* α-anhydrous magnesium chloride in R-3m, rhombohedral: rev-vdW-DF2 G$_{VRH}$ 13.61 GPa, VRH Young's modulus 34.38 GPa, elastic stiffness coefficient c$_{11}$ 73.03 GPa, elastic stiffness coefficient c$_{12}$ 18.59 GPa, elastic stiffness coefficient c$_{13}$ 8.64 GPa
* CsCuO in I4/mmm: r²SCAN G$_{VRH}$ 9.60 GPa, VRH Young's modulus 25.79 GPa, elastic stiffness coefficient c$_{11}$ 44.27 GPa, elastic stiffness coefficient c$_{12}$ 19.98 GPa, elastic stiffness coefficient c$_{13}$ 16.82 GPa
* orthorhombic PdGeS in Pca2$_{1}$, orthorhombic: PET-MAD-S 1.6 (machine-learned potential) G$_{VRH}$ 56.88 GPa, VRH Young's modulus 146.5 GPa, VRH Poisson's ratio 0.288, longitudinal acoustic velocity (polycrystalline average) 5.320 km/s, transverse elastic wave velocity in the polycrystal 2.905 km/s, elastic Debye temperature θ$_{D}$ 372.7 K
* orthorhombic Sr$_{6}$ZnIn in Cmmm, orthorhombic: SevenNet-l3i5 (machine-learned potential) G$_{VRH}$ 10.72 GPa, VRH Young's modulus 27.17 GPa, VRH Poisson's ratio 0.268, longitudinal acoustic velocity (polycrystalline average) 3.207 km/s, transverse elastic wave velocity in the polycrystal 1.806 km/s, elastic Debye temperature θ$_{D}$ 168.7 K
* orthorhombic Li$_{2}$MgCl$_{4}$ in Cmmm, orthorhombic: PET-MAD-S 1.6+D3(BJ) (machine-learned potential) G$_{VRH}$ 19.82 GPa, VRH Young's modulus 48.49 GPa, VRH Poisson's ratio 0.223, longitudinal acoustic velocity (polycrystalline average) 4.967 km/s, transverse elastic wave velocity in the polycrystal 2.965 km/s, elastic Debye temperature θ$_{D}$ 366.5 K
* rhombohedral CaZn$_{2}$Ga in R-3m, rhombohedral: PET-OMAD-S (machine-learned potential) G$_{VRH}$ 30.76 GPa, VRH Young's modulus 76.38 GPa, elastic stiffness coefficient c$_{11}$ 114.8 GPa, elastic stiffness coefficient c$_{12}$ 38.10 GPa, elastic stiffness coefficient c$_{13}$ 15.13 GPa, elastic stiffness coefficient c$_{33}$ 86.81 GPa
* trigonal YGeTaO$_{6}$ in P-31c, trigonal, lattice fixed to that of YTiTaO$_{6}$: PBEsol G$_{VRH}$ 73.44 GPa, VRH Young's modulus 189.8 GPa, elastic stiffness coefficient c$_{11}$ 299.3 GPa, elastic stiffness coefficient c$_{12}$ 132.5 GPa, elastic stiffness coefficient c$_{13}$ 96.96 GPa
* rhombohedral BeZn$_{4}$Se$_{4}$Te in R3m, rhombohedral: MACE-MPA-0+D3(BJ) (machine-learned potential) G$_{VRH}$ 28.65 GPa, VRH Young's modulus 75.02 GPa, elastic stiffness coefficient c$_{11}$ 113.2 GPa, elastic stiffness coefficient c$_{12}$ 46.34 GPa, elastic stiffness coefficient c$_{13}$ 37.13 GPa, elastic stiffness coefficient c$_{33}$ 122.8 GPa
* triclinic C$_{5}$H$_{5}$NTe$_{3}$ in P-1, triclinic: rVV10 G$_{VRH}$ 6.24 GPa, VRH Young's modulus 16.09 GPa, VRH Poisson's ratio 0.289
* cubic ScNi$_{2}$Cd in Fm-3m, cubic: SevenNet-l3i5 (machine-learned potential) G$_{VRH}$ 17.75 GPa, VRH Young's modulus 50.84 GPa, elastic stiffness coefficient c$_{11}$ 129.5 GPa, elastic stiffness coefficient c$_{12}$ 121.4 GPa, elastic stiffness coefficient c$_{44}$ 41.65 GPa, VRH Poisson's ratio 0.432
* orthorhombic ZnAg$_{2}$SnS$_{4}$ in I222, orthorhombic: PET-OMAD-S (machine-learned potential) (remark: doubtful: it relaxed to a cell whose proportions differ from the given one's by over 8%) G$_{VRH}$ 15.56 GPa, VRH Young's modulus 39.42 GPa, VRH Poisson's ratio 0.267, longitudinal acoustic velocity (polycrystalline average) 3.083 km/s, transverse elastic wave velocity in the polycrystal 1.738 km/s, elastic Debye temperature θ$_{D}$ 207.7 K
* monoclinic Co$_{4}$Pd$_{3}$Mn$_{2}$ in C2/m, monoclinic: PET-OMat-S (machine-learned potential) G$_{VRH}$ 45.98 GPa, VRH Young's modulus 123.6 GPa, VRH Poisson's ratio 0.344, longitudinal acoustic velocity (polycrystalline average) 4.565 km/s, transverse elastic wave velocity in the polycrystal 2.223 km/s, elastic Debye temperature θ$_{D}$ 314.8 K
* hexagonal Mg$_{4}$IrPtIn$_{2}$ in P-6m2, hexagonal: MACE-MPA-0 (machine-learned potential) G$_{VRH}$ 26.71 GPa, VRH Young's modulus 72.11 GPa, elastic stiffness coefficient c$_{11}$ 128.7 GPa, elastic stiffness coefficient c$_{12}$ 96.14 GPa, elastic stiffness coefficient c$_{13}$ 31.78 GPa, elastic stiffness coefficient c$_{33}$ 148.2 GPa
* monoclinic Cd$_{2}$HgS$_{2}$Te in Cm, monoclinic: PET-MAD-S 1.6 (machine-learned potential) G$_{VRH}$ 12.10 GPa, VRH Young's modulus 33.56 GPa, VRH Poisson's ratio 0.386, longitudinal acoustic velocity (polycrystalline average) 3.305 km/s, transverse elastic wave velocity in the polycrystal 1.423 km/s, elastic Debye temperature θ$_{D}$ 156.6 K
* WMo15 in Pm-3m: PET-OMAD-S (machine-learned potential) G$_{VRH}$ 94.27 GPa, VRH Young's modulus 252.4 GPa, elastic stiffness coefficient c$_{11}$ 426.9 GPa, elastic stiffness coefficient c$_{12}$ 178.2 GPa, elastic stiffness coefficient c$_{44}$ 78.23 GPa, VRH Poisson's ratio 0.339
* SiGe in P-4m2: GFN1-xTB (tight binding) G$_{VRH}$ 38.98 GPa, VRH Young's modulus 100.0 GPa, elastic stiffness coefficient c$_{11}$ 135.1 GPa, elastic stiffness coefficient c$_{12}$ 39.36 GPa, elastic stiffness coefficient c$_{13}$ 57.52 GPa, elastic stiffness coefficient c$_{33}$ 113.9 GPa
* Ga3B3As4P2 in P3m1: SevenNet-l3i5 (machine-learned potential) G$_{VRH}$ 38.11 GPa, VRH Young's modulus 99.17 GPa, elastic stiffness coefficient c$_{11}$ 128.9 GPa, elastic stiffness coefficient c$_{12}$ 56.06 GPa, elastic stiffness coefficient c$_{13}$ 50.55 GPa, elastic stiffness coefficient c$_{33}$ 182.7 GPa
* BaYNaTe3 in Cmcm, on the lattice of BaYAgTe3: PET-OMAD-S (machine-learned potential) G$_{VRH}$ 21.17 GPa, VRH Young's modulus 54.00 GPa, VRH Poisson's ratio 0.275, longitudinal acoustic velocity (polycrystalline average) 3.484 km/s, transverse elastic wave velocity in the polycrystal 1.940 km/s, elastic Debye temperature θ$_{D}$ 204.5 K
* trigonal In$_{4}$NP$_{2}$As in P3m1, trigonal: PET-MAD-S 1.6 (machine-learned potential) G$_{VRH}$ 30.58 GPa, VRH Young's modulus 80.26 GPa, elastic stiffness coefficient c$_{11}$ 110.6 GPa, elastic stiffness coefficient c$_{12}$ 51.79 GPa, elastic stiffness coefficient c$_{13}$ 43.70 GPa, elastic stiffness coefficient c$_{33}$ 143.2 GPa
* ScRhPb in Pnma: MACE-MPA-0 (machine-learned potential) G$_{VRH}$ 22.36 GPa, VRH Young's modulus 61.21 GPa, VRH Poisson's ratio 0.369, longitudinal acoustic velocity (polycrystalline average) 3.385 km/s, transverse elastic wave velocity in the polycrystal 1.542 km/s, elastic Debye temperature θ$_{D}$ 187.9 K
* tetragonal Cr$_{2}$Fe$_{2}$PtNi$_{3}$ in I4mm, tetragonal: PET-OMat-S (machine-learned potential) G$_{VRH}$ 97.69 GPa, VRH Young's modulus 246.5 GPa, elastic stiffness coefficient c$_{11}$ 220.8 GPa, elastic stiffness coefficient c$_{12}$ 135.1 GPa, elastic stiffness coefficient c$_{13}$ 133.4 GPa, elastic stiffness coefficient c$_{33}$ 328.3 GPa
* tetragonal BaRhRuSn$_{2}$ in P4/nmm, tetragonal: SevenNet-l3i5 (machine-learned potential) G$_{VRH}$ 8.12 GPa, VRH Young's modulus 23.59 GPa, elastic stiffness coefficient c$_{11}$ 109.4 GPa, elastic stiffness coefficient c$_{12}$ 58.08 GPa, elastic stiffness coefficient c$_{13}$ 79.45 GPa, elastic stiffness coefficient c$_{33}$ 91.94 GPa
* trigonal RbNaRuF$_{6}$ in P312, trigonal: SevenNet-0 (machine-learned potential) G$_{VRH}$ 8.24 GPa, VRH Young's modulus 21.99 GPa, elastic stiffness coefficient c$_{11}$ 35.30 GPa, elastic stiffness coefficient c$_{12}$ 19.57 GPa, elastic stiffness coefficient c$_{13}$ 16.81 GPa, elastic stiffness coefficient c$_{33}$ 26.18 GPa
* orthorhombic BiSF in Pnma, orthorhombic: rev-vdW-DF2 G$_{VRH}$ 33.43 GPa, VRH Young's modulus 81.52 GPa, VRH Poisson's ratio 0.219, longitudinal acoustic velocity (polycrystalline average) 3.498 km/s, transverse elastic wave velocity in the polycrystal 2.098 km/s
* Sr4Si3O10 in I4/mmm: SevenNet-0 (machine-learned potential) G$_{VRH}$ 95.41 GPa, VRH Young's modulus 236.8 GPa, elastic stiffness coefficient c$_{11}$ 246.2 GPa, elastic stiffness coefficient c$_{12}$ 106.5 GPa, elastic stiffness coefficient c$_{13}$ 106.5 GPa, elastic stiffness coefficient c$_{33}$ 240.0 GPa
* Zn4SSeTe2 in I-42m: PET-MAD-S 1.6 (machine-learned potential) G$_{VRH}$ 27.17 GPa, VRH Young's modulus 70.01 GPa, elastic stiffness coefficient c$_{11}$ 78.53 GPa, elastic stiffness coefficient c$_{12}$ 43.27 GPa, elastic stiffness coefficient c$_{13}$ 43.60 GPa, elastic stiffness coefficient c$_{33}$ 77.84 GPa
* orthorhombic CSi$_{4}$ in Imm2, orthorhombic: PET-OMAD-S (machine-learned potential) G$_{VRH}$ 65.35 GPa, VRH Young's modulus 163.8 GPa, VRH Poisson's ratio 0.253, Vickers hardness predicted by an empirical model 9.868 GPa, longitudinal acoustic velocity (polycrystalline average) 8.584 km/s, transverse elastic wave velocity in the polycrystal 4.935 km/s
* monoclinic SnGe in P2$_{1}$, monoclinic: r²SCAN G$_{VRH}$ 35.77 GPa, VRH Young's modulus 85.64 GPa, VRH Poisson's ratio 0.197, Vickers hardness predicted by an empirical model 5.402 GPa, longitudinal acoustic velocity (polycrystalline average) 3.933 km/s
* cubic MgZrCo$_{2}$ in Fm-3m, cubic: EAM (force field) G$_{VRH}$ 42.06 GPa, VRH Young's modulus 114.4 GPa, elastic stiffness coefficient c$_{11}$ 161.3 GPa, elastic stiffness coefficient c$_{12}$ 123.7 GPa, elastic stiffness coefficient c$_{44}$ 71.47 GPa, VRH Poisson's ratio 0.360
* Ba4Se3 in C2/m, on the lattice of Sr4Se3: PET-OMat-S (machine-learned potential) G$_{VRH}$ 12.12 GPa, VRH Young's modulus 33.04 GPa, VRH Poisson's ratio 0.364, longitudinal acoustic velocity (polycrystalline average) 3.272 km/s, transverse elastic wave velocity in the polycrystal 1.515 km/s, elastic Debye temperature θ$_{D}$ 154.8 K
* hexagonal MoPd$_{3}$ in P6$_{3}$/mmc, hexagonal: PET-OMat-S (machine-learned potential) G$_{VRH}$ 77.20 GPa, VRH Young's modulus 206.6 GPa, elastic stiffness coefficient c$_{11}$ 324.5 GPa, elastic stiffness coefficient c$_{12}$ 162.8 GPa, elastic stiffness coefficient c$_{13}$ 144.4 GPa, elastic stiffness coefficient c$_{33}$ 360.1 GPa
* tetragonal MgHgPb$_{2}$As$_{4}$ in I-4, tetragonal, lattice fixed to that of MgHgSn$_{2}$As$_{4}$: r²SCAN G$_{VRH}$ 19.63 GPa, VRH Young's modulus 53.25 GPa, elastic stiffness coefficient c$_{11}$ 77.48 GPa, elastic stiffness coefficient c$_{12}$ 54.78 GPa, elastic stiffness coefficient c$_{13}$ 53.94 GPa, elastic stiffness coefficient c$_{33}$ 75.90 GPa